First-principles data

- (101) surface of α-cristobalite SiO2 with a single-silanol density of 4.9 nm⁻², C atom (in C5H14InO; bonded to 3 H and In; one of 2 alike) of reacted InMe2(OiPr) (turned into C5H14InO (with H from the slab, on O)), coverage 0.61 per nm²: r2SCAN ΔSCF on r2SCAN+rVV10 geometries (remark: its lab check passed, but had no case like this; other products may be lower) C 1s XPS peak position on a binding-energy scale zeroed at the adsorbate-free surface's vacuum level and calibrated with one measured line 289.52 eV
- Mo(110) (clean surface), C atom (bonded to H, N and C, and to Mo of the surface; one of 2 alike) of intact adsorbed imidazole, coverage 0.89 per nm²: RPBE ΔSCF on r2SCAN+rVV10 geometries (remark: its lab check passed, but had no case like this) C 1s BE (vs. EF, one-point calibration to experiment) 284.69 eV
- hydroxylated (-111) face of monoclinic-phase HfO2 bearing 2.3 terminal and 2.3 bridging OH groups per square nanometer, C atom (in C3H7Cl2Si; bonded to 2 H and 2 C) of the adsorbed product of the step O-H* + Si(nPr)Cl3 → O-Si(nPr)Cl2* + HCl, coverage 0.76 per nm²: PBEsol ΔSCF on r2SCAN+rVV10 geometries (remark: its lab check passed, but had no case like this; the product may have lower forms) C 1s XPS peak position on a binding-energy scale zeroed at the adsorbate-free surface's vacuum level and calibrated with one measured line 289.36 eV
- bare amorphous InGaZnO4, C atom (bonded to 3 H and Si; one of 3 alike) of intact adsorbed SiMe3(NMe2), coverage 0.86 per nm²: PBEsol ΔSCF on r2SCAN+rVV10 geometries (remark: its lab check passed, but had no case like this; one small patch, and a learned potential made the glass) C 1s XPS peak position on a binding-energy scale zeroed at the adsorbate-free surface's vacuum level and calibrated with one measured line 289.98 eV
- clean α-Al2O3(0001) slab, C atom (bonded to H, 2 C and Pt, and to Al of the surface) of intact adsorbed Pt(MeCp)Me3, coverage 0.73 per nm²: HSE06 ΔSCF on r2SCAN+rVV10 geometries (remark: its lab check passed, but had no case like this) C 1s XPS peak position on a binding-energy scale zeroed at the adsorbate-free surface's vacuum level and calibrated with one measured line 290.19 eV
- clean Si-Co-Si trilayer-terminated CoSi2(111), C atom (bonded to O and 2 C, and to Si of the surface) of intact adsorbed acetone, coverage 0.91 per nm²: PBEsol ΔSCF on r2SCAN+rVV10 geometries (remark: its lab check passed, but had no case like this; a bond of the surface opens) C 1s BE (vs. EF, one-point calibration to experiment) 285.26 eV
- bare TiN (100) substrate, C atom (in C9H17HfN2; bonded to H, 2 C and Hf; one of 5 alike) of the adsorbed product of the step HfCp(NMe2)3 → Hf(C5H5)(NMe2)2* + NMe2*, coverage 0.86 per nm²: PBEsol ΔSCF on r2SCAN+rVV10 geometries (remark: its lab check passed, but had no case like this; the program warned about the relaxation's electronic state; the product may have lower forms) C 1s BE (vs. EF, one-point calibration to experiment) 285.37 eV
- bare W(110), C atom (bonded to H and 2 C, and to 2 W of the surface; C-C 1.46 to 1.47 Å, C-surface W 2.43 to 2.45 Å; one of 2 alike) of intact adsorbed PhSH, coverage 0.88 per nm²: r2SCAN ΔSCF on r2SCAN+rVV10 geometries (remark: its lab check passed, but had no case like this; at best metastable, as a reacted form is lower) C 1s BE (vs. EF, one-point calibration to experiment) 284.72 eV